Computed values

[r²SCAN] low-density a-InGaZnO4 (ρ = 4.75 g/cm³), O atom (bonded to 1 In, 1 Ga and 1 Zn; 2.68 Å from the defect) at interstitial H (charge -1; as a hydroxyl; nearest metals Ga at 2.4 Å, Zn at 2.6 Å, In at 2.6 Å, Ga at 3.0 Å and Ga at 3.1 Å) (remark: such values missed their lab check; a learned potential made the glass; metals trap two of the electrons, and in HSE06 such forms are almost never as stable as charge +1; includes a lasting rearrangement of the glass): ¹⁷O NMR quadrupolar coupling parameter C_Q = 5.07 MHz, asymmetry parameter η of the electric field gradient tensor = 0.46